DFT results

Task: estimate the MACE-MPA-0 (machine-learned potential) result for Cs5Sr2As3 (I4/mmm).
Answer: E_form -0.53 eV atom⁻¹

Task: estimate the LDA result for NbSiC2 (P3m1) (remark: doubtful: it includes the strain energy of another functional's geometry).
Answer: E_form 0.05 eV atom⁻¹

Task: estimate the PBEsol result for AlAs6Y5 (P-6m2).
Answer: E_form -1.03 eV atom⁻¹

Task: estimate the PBEsol result for KLiN2Pb (P-4m2) (remark: doubtful: it includes the strain energy of another functional's geometry).
Answer: E_form 0.24 eV atom⁻¹

Q: What does r2SCAN give for NbWAl6 (P4/mmm)?
A: The E_form is -0.31 eV atom⁻¹.

Q: What does LDA give for LiP2VSe6 (C2) (remark: doubtful: it includes the strain energy of another functional's geometry)?
A: The E_form is -0.41 eV atom⁻¹.

Task: estimate the PBEsol result for CGe3Pb2Si2 (Cmm2) (remark: doubtful: it includes the strain energy of another functional's geometry).
Answer: E_form 0.47 eV atom⁻¹

Q: What does revTPSS give for BaOSSr (R3m) (remark: doubtful: it includes the strain energy of another functional's geometry)?
A: The E_form is -2.32 eV atom⁻¹.

Q: What does WC give for MoO7Sr3V (I4mm) (remark: doubtful: it includes the strain energy of another functional's geometry)?
A: The E_form is -2.72 eV atom⁻¹.

Q: What does PBEsol give for CNb2Sn MAX phase?
A: The E_form is -0.55 eV atom⁻¹.

Q: What does MACE-MPA-0 (machine-learned potential) give for CoNiRu (C2/m)?
A: The E_form is 0.12 eV atom⁻¹.

Q: What does LDA give for Ga2GeO7Si (Cm) (remark: doubtful: it includes the strain energy of another functional's geometry)?
A: The E_form is -2.31 eV atom⁻¹.

Q: What does LDA give for NbS8Sn2V (P2/m) (remark: doubtful: it includes the strain energy of another functional's geometry)?
A: The E_form is -0.73 eV atom⁻¹.

Task: estimate the PBE result for CoGe3HfSc2 (Pnma).
Answer: E_form -0.69 eV atom⁻¹

Task: estimate the MACE-MPA-0+D3(BJ) (machine-learned potential) result for YAlSe3 (R32).
Answer: E_form -1.28 eV atom⁻¹

Task: estimate the PBEsol result for Ge5P8Si (Pm).
Answer: E_form 0.20 eV atom⁻¹

Task: estimate the PBE result for Be15Cu8V6 (Fm-3m).
Answer: E_form -0.12 eV atom⁻¹

Q: What does PBE give for Mn2SeTe (P2/m)?
A: The E_form is -0.16 eV atom⁻¹.

Task: estimate the PBE result for m-hafnium dioxide.
Answer: E_form -3.47 eV atom⁻¹
Experiment gives it a formation enthalpy of -1113 kJ/mol (monoclinic, 298 K).

Q: What does r2SCAN give for Fe4Ni (R-3m) (remark: doubtful: it includes the strain energy of another functional's geometry)?
A: The E_form is -0.03 eV atom⁻¹.

Task: estimate the PET-OMAD-S (machine-learned potential) result for MoSnTe4 (P3m1) (remark: doubtful: it includes the strain energy of another functional's geometry).
Answer: E_form 0.00 eV atom⁻¹

Q: What does SCAN give for Ba2Bi2O5 (P2_1/c) (remark: doubtful: it includes the strain energy of another functional's geometry)?
A: The E_form is -2.05 eV atom⁻¹.

Task: estimate the PBEsol result for BiGa5 (R-3m) (remark: doubtful: it includes the strain energy of another functional's geometry).
Answer: E_form 0.08 eV atom⁻¹

Task: estimate the LDA result for AuBi3 (Fm-3m).
Answer: E_form 0.17 eV atom⁻¹

Q: What does r2SCAN+rVV10 give for YSc4GaN6 (Cm)?
A: The E_form is -1.84 eV atom⁻¹.

Q: What does PBE give for LuScInN3 (Imm2)?
A: The E_form is -1.15 eV atom⁻¹.

Q: What does PBEsol give for TaNbO4 (Pmn21)?
A: The E_form is -2.63 eV atom⁻¹.

Task: estimate the r2SCAN+rVV10 result for S2Se2SnW (P3m1) (remark: doubtful: it includes the strain energy of another functional's geometry).
Answer: E_form -0.39 eV atom⁻¹

Task: estimate the PBE result for Mo2N5Nb3 (R-3m).
Answer: E_form -0.58 eV atom⁻¹

Q: What does revPBE give for B2 RhZr?
A: The E_form is -0.77 eV atom⁻¹.

Task: estimate the LDA result for AlAs4Ga2In (Pm).
Answer: E_form -0.32 eV atom⁻¹

Task: estimate the PBE+D3(BJ) result for AgGeKS3 (P2_1).
Answer: E_form -0.69 eV atom⁻¹